According to rVV10, SrBrI (C2/m) has a lowest ω_opt(Γ) (< 0 if imaginary) of 23.34 cm^-1.

According to HSE, SrLaAgSn (F-43m) has an E_f of -0.6 eV per atom.

According to GGA-PBEsol, Sr2La2Ag2Se5S (C2/m) has an E_f of -1.5 eV per atom.

At the SevenNet-0 (machine-learned potential) level, Ga4Al3PAs6 (R3m) (ε = +3% along [0001], all other strain components zero) (remark: without LO-TO splitting) shows a highest phonon wavenumber at q = 0 (without LO–TO splitting) of 345 cm^-1.

At the HSE level, ZrFe4Au (F-43m) (under biaxial strain of -1.5% in the (001) plane) shows an electronic density of states near the Fermi level (within about 0.2 eV) of 0.514 states/eV per atom, a spin polarization near EF of -8.46 %, a maximum spin magnetic moment on a single atom of 2.993 Bohr magnetons, an elastic strain energy of 4.950 meV atom⁻¹ and an average in-plane stress (tensile positive) of -3.769 GPa.

At the CAM-B3LYP+SOC level, Pb2HgSe2Te (P-3m1) shows a theoretical electronic band gap of 2.2 eV.

At the r²SCAN+rVV10 level, ScIn2GaO6 (P-6m2) shows a theoretical minimum direct band gap of 2.605 eV.

At the HSE12s+SOC level, RuCu3Al4 (Cmmm) shows an electronic density of states near the Fermi level (within about 0.2 eV) of 0.248 states/eV per atom.

At the HSE level, In5N2PAs2 (R3m) shows a volume of 22 Å3/atom.

At the optB88-vdW level, CdAlSbSe (R3m) (under biaxial strain of -2% in the (0001) plane) shows a theoretical electronic band gap of 0.4 eV.

According to r²SCAN, YBi3O4Se2 (Amm2) has an E_f of -1.6 eV per atom.

At the r²SCAN level, La3YBi4 (Cmmm) shows a volume of 36 Å3/atom.